First-principles data

1. CdRhF6 in R-3, on the lattice of HgRhF6: mBEEF largest on-site spin moment 0.749 Bohr magnetons